Calculated properties

[PET-OMat-S (machine-learned potential)] tetragonal W5Mo4(100) surface (I4/mmm), 14.1 Å film: surface energy = 3.66 J/m2
[BEEF-vdW] orthorhombic Mg2ZrIr3(010) surface (Cmmm), 6.7 Å film: surface energy = 2.12 J/m2